DFT results

With r2SCAN, we obtain for the (111) surface of ScPd2Sb in Fm-3m a surface energy σ of 1.07 J/m2.

Calculations on the RuOsTe₄(010) surface in P2₁2₁2₁, orthorhombic with r²SCAN+rVV10 yield a surface energy σ of 1.12 J/m2.

Calculations on the (11-2) surface of MgVP4O12 in C2/c with r²SCAN+U (remark: may be polar) yield a surface energy σ of 0.95 J/m2.

Calculations on the (101) surface of Ba3PbZrO7 in I4mm with r2SCAN yield a surface energy σ of 0.95 J/m2.

Calculations on the Zr₂IrAl₃(011̄5) surface in R3̄m, rhombohedral with r2SCAN yield a surface energy σ of 2.06 J/m2.

Calculations on the Na₂S·5H₂O(100) surface in Cmcm, orthorhombic with r2SCAN yield a surface energy σ of 0.34 J/m2.

Calculations on the YCdScTe₄(011) surface in Imma, orthorhombic with r²SCAN+rVV10 yield a surface energy σ of 0.58 J/m2.

With r2SCAN, we obtain for the V₇Ir(100) surface in I4/mmm, tetragonal a surface energy σ of 2.90 J/m2.

Calculations on the La₆Cu₅Sb₈(112) surface in I4̄, tetragonal with PBEsol yield a surface energy σ of 1.03 J/m2.

Calculations on the (100) surface of ScFe2Sn in I4/mmm with r2SCAN yield a surface energy σ of 1.15 J/m2.

Calculations on the LiNiF₆(112̄6) surface in R3̄, rhombohedral with r²SCAN+U+rVV10 yield a surface energy σ of 0.35 J/m2.

Calculations on the wolframite-type nickel molybdate(111) surface in P2/c, monoclinic with r2SCAN yield a surface energy σ of 0.76 J/m2.